DFT results

| Compound | Case | Functional | Remark | Result |
|---|---|---|---|---|
| gaseous MoO2Br | - | ωB97X-D3(BJ) | - | dipole moment 2.05 D |
| amorphous InGaZnO4 | O atom (bonded to 1 In, 1 Ga and 1 Zn; 2.95 Å from the defect) at an O vacancy (charge 0; the missing O was bonded to 3 In and 1 Ga; nearest metals In at 1.8 Å, In at 2.0 Å, In at 2.2 Å, Ga at 2.4 Å and Ga at 3.3 Å) | r2SCAN | such values missed their lab check; a learned potential made the glass | ¹⁷O quadrupolar coupling constant C_Q 3.15 MHz; asymmetry η_Q of the quadrupole coupling tensor 0.83 |
| gas-phase reaction Se(iBu)2 → Se(iBu) + iBu | - | a collision-limit estimate on ωB97M-V//PBE0-D3(BJ) | not checked against measurements | upper-limit estimate of log10(k_∞ / s⁻¹) at T = 200 °C -8.9; upper-limit estimate of log10(k_∞ / s⁻¹) at T = 300 °C -3.7; upper-limit estimate of log10(k_∞ / s⁻¹) at T = 400 °C 0.0 |
| gaseous Zn(NHtBu)2 | name: bis(tert-butylamido)zinc | binary-encounter-Bethe (BEB) theory on Hartree-Fock orbitals with an ωB97M-V threshold | not checked against measurements | Maxwellian EII rate coefficient at kT_e = 2 eV 7.2e-16 m³/s; Maxwellian EII rate coefficient at kT_e = 3 eV 5.3e-15 m³/s; Maxwellian EII rate coefficient at kT_e = 5 eV 3.4e-14 m³/s; Maxwellian EII rate coefficient at kT_e = 10 eV 1.8e-13 m³/s |